- ZrNi2Pt [P4/mmm]: DFT-r2SCAN ħω_p (intraband, unscreened) 2.42 eV, smallest principal value of unscreened ħω_p 2.16 eV, lowest plasmon energy ħω_pl 14.77 eV, αs (opaque sample) 40 %, luminous transmittance T_lum for a 10 nm thin film 10 %, bandwidth of hyperbolic dispersion 0.00 eV
- Sc-Hf-Zn compound ScHf2Zn6 [P6/mmm]: DFT-r2SCAN ħω_p (intraband, unscreened) 4.37 eV, smallest principal value of unscreened ħω_p 3.90 eV, lowest plasmon energy ħω_pl 15.32 eV, −ε′/ε″ (633 nm) 0.23, αs (opaque sample) 45 %, luminous transmittance T_lum for a 10 nm thin film 37 %
- Sr-Y-Al compound Sr3YAl8 [R3m]: DFT-r2SCAN ħω_p (intraband, unscreened) 4.40 eV, smallest principal value of unscreened ħω_p 4.13 eV, lowest plasmon energy ħω_pl 12.95 eV, −ε′/ε″ (633 nm) 0.18, αs (opaque sample) 37 %, luminous transmittance T_lum for a 10 nm thin film 22 %
- Pd-Ag-Au compound Pd2Ag3Au4 [C2/m]: DFT-r2SCAN ħω_p (intraband, unscreened) 6.02 eV, smallest principal value of unscreened ħω_p 5.77 eV, −ε′/ε″ (633 nm) 0.67, αs (opaque sample) 30 %, luminous transmittance T_lum for a 10 nm thin film 34 %, bandwidth of hyperbolic dispersion 0.00 eV
- PrPdHg [P-62m]: DFT-r2SCAN ħω_p (intraband, unscreened) 3.48 eV, smallest principal value of unscreened ħω_p 2.99 eV, lowest plasmon energy ħω_pl 7.02 eV, −ε′/ε″ (633 nm) 0.09, αs (opaque sample) 41 %, luminous transmittance T_lum for a 10 nm thin film 31 %
- Cs2HgF [C2/m]: r2SCAN+rVV10 ħω_p (intraband, unscreened) 2.35 eV, smallest principal value of unscreened ħω_p 0.44 eV, lowest plasmon energy ħω_pl 2.20 eV, width of the transparent region above the plasmon frequency 0.39 eV, αs (opaque sample) 69 %, luminous transmittance T_lum for a 10 nm thin film 83 %
- YSc2Cu3 [P4/mmm]: DFT-r2SCAN ħω_p (intraband, unscreened) 4.93 eV, smallest principal value of unscreened ħω_p 4.05 eV, lowest plasmon energy ħω_pl 12.52 eV, −ε′/ε″ (633 nm) 0.33, αs (opaque sample) 39 %, luminous transmittance T_lum for a 10 nm thin film 48 %
- Ba-In-Bi compound BaInBi3 [Pmn21]: r2SCAN+rVV10 ħω_p (intraband, unscreened) 3.22 eV, smallest principal value of unscreened ħω_p 2.75 eV, lowest plasmon energy ħω_pl 10.36 eV, −ε′/ε″ (633 nm) 0.01, αs (opaque sample) 43 %, luminous transmittance T_lum for a 10 nm thin film 26 %
- PdCu4Au [F-43m]: DFT-r2SCAN ħω_p (intraband, unscreened) 6.68 eV, −ε′/ε″ (633 nm) 0.24, αs (opaque sample) 32 %, luminous transmittance T_lum for a 10 nm thin film 20 %, mean imaginary part of the interband dielectric function from 800 to 2500 nm 19
- Ta-Nb-V-Rh compound TaNbVRh [P4mm]: DFT-r2SCAN ħω_p (intraband, unscreened) 4.46 eV, smallest principal value of unscreened ħω_p 3.64 eV, lowest plasmon energy ħω_pl 12.78 eV, −ε′/ε″ (633 nm) 0.17, αs (opaque sample) 35 %, luminous transmittance T_lum for a 10 nm thin film 16 %
- PdSe2 [R-3m]: r2SCAN+rVV10 ħω_p (intraband, unscreened) 1.87 eV, lowest plasmon energy ħω_pl 4.45 eV, interband absorption edge 0.32 eV, width of the transparent region above the plasmon frequency 0.00 eV, αs (opaque sample) 46 %, luminous transmittance T_lum for a 10 nm thin film 18 %
- calcium nickel arsenide (CaNiAs) [P-6m2]: DFT-r2SCAN ħω_p (intraband, unscreened) 4.68 eV, smallest principal value of unscreened ħω_p 2.24 eV, lowest plasmon energy ħω_pl 3.08 eV, interband absorption edge 0.51 eV, width of the transparent region above the plasmon frequency 0.00 eV, −ε′/ε″ (633 nm) 0.28
- strontium platinum arsenide (SrPtAs) [P63/mmc]: DFT-r2SCAN ħω_p (intraband, unscreened) 4.79 eV, smallest principal value of unscreened ħω_p 1.41 eV, lowest plasmon energy ħω_pl 3.34 eV, width of the transparent region above the plasmon frequency 0.00 eV, −ε′/ε″ (633 nm) 0.98, αs (opaque sample) 49 %
- Ba-Pt-Zn compound Ba2Pt3Zn [Pmm2]: DFT-r2SCAN ħω_p (intraband, unscreened) 3.31 eV, smallest principal value of unscreened ħω_p 2.59 eV, lowest plasmon energy ħω_pl 6.95 eV, αs (opaque sample) 57 %, luminous transmittance T_lum for a 10 nm thin film 31 %, bandwidth of hyperbolic dispersion 0.00 eV
- Pt2GeSi2 [P21/m]: DFT-r2SCAN ħω_p (intraband, unscreened) 4.85 eV, smallest principal value of unscreened ħω_p 3.19 eV, lowest plasmon energy ħω_pl 19.06 eV, −ε′/ε″ (633 nm) 0.08, αs (opaque sample) 41 %, luminous transmittance T_lum for a 10 nm thin film 25 %
- Pd-In-Bi compound Pd7InBi2 [I4/mmm]: DFT-r2SCAN ħω_p (intraband, unscreened) 4.29 eV, smallest principal value of unscreened ħω_p 3.86 eV, lowest plasmon energy ħω_pl 9.76 eV, −ε′/ε″ (633 nm) 0.50, αs (opaque sample) 35 %, luminous transmittance T_lum for a 10 nm thin film 25 %
- Sc-Mg-Cu compound Sc4Mg3Cu [P4/mmm]: DFT-r2SCAN ħω_p (intraband, unscreened) 3.68 eV, smallest principal value of unscreened ħω_p 2.50 eV, lowest plasmon energy ħω_pl 12.28 eV, −ε′/ε″ (633 nm) 0.46, αs (opaque sample) 39 %, luminous transmittance T_lum for a 10 nm thin film 36 %
- scandium carbide (Sc4C) [P-3m1]: DFT-r2SCAN ħω_p (intraband, unscreened) 2.23 eV, smallest principal value of unscreened ħω_p 0.54 eV, lowest plasmon energy ħω_pl 5.45 eV, αs (opaque sample) 55 %, luminous transmittance T_lum for a 10 nm thin film 29 %, bandwidth of hyperbolic dispersion 0.05 eV
- Fe-Co compound FeCo4 [C2/m]: DFT-r2SCAN ħω_p (intraband, unscreened) 7.62 eV, smallest principal value of unscreened ħω_p 7.44 eV, lowest plasmon energy ħω_pl 15.52 eV, −ε′/ε″ (633 nm) 0.12, αs (opaque sample) 31 %, luminous transmittance T_lum for a 10 nm thin film 26 %
- Y-Cu-Zn compound YCu3Zn2 [P6/mmm]: DFT-r2SCAN ħω_p (intraband, unscreened) 5.96 eV, smallest principal value of unscreened ħω_p 5.15 eV, lowest plasmon energy ħω_pl 12.38 eV, −ε′/ε″ (633 nm) 1.6, αs (opaque sample) 27 %, luminous transmittance T_lum for a 10 nm thin film 47 %
- La3Pt2Si3 [Cmcm]: DFT-r2SCAN ħω_p (intraband, unscreened) 2.20 eV, smallest principal value of unscreened ħω_p 1.53 eV, lowest plasmon energy ħω_pl 13.93 eV, αs (opaque sample) 51 %, luminous transmittance T_lum for a 10 nm thin film 34 %, bandwidth of hyperbolic dispersion 0.00 eV
- Ca-Cu-Ga compound CaCuGa6 [P4/mmm]: DFT-r2SCAN ħω_p (intraband, unscreened) 5.53 eV, smallest principal value of unscreened ħω_p 4.09 eV, lowest plasmon energy ħω_pl 13.86 eV, −ε′/ε″ (633 nm) 0.07, αs (opaque sample) 33 %, luminous transmittance T_lum for a 10 nm thin film 16 %
- strontium calcium aluminum germanide (SrCa2Al2Ge2) [Immm]: DFT-r2SCAN ħω_p (intraband, unscreened) 2.57 eV, smallest principal value of unscreened ħω_p 0.91 eV, lowest plasmon energy ħω_pl 0.76 eV, interband absorption edge 0.87 eV, width of the transparent region above the plasmon frequency 0.11 eV, αs (opaque sample) 59 %
- Ba-Pt-Ga compound Ba3Pt3Ga8 [Immm]: DFT-r2SCAN ħω_p (intraband, unscreened) 3.34 eV, smallest principal value of unscreened ħω_p 2.94 eV, lowest plasmon energy ħω_pl 12.17 eV, αs (opaque sample) 45 %, luminous transmittance T_lum for a 10 nm thin film 23 %, bandwidth of hyperbolic dispersion 0.00 eV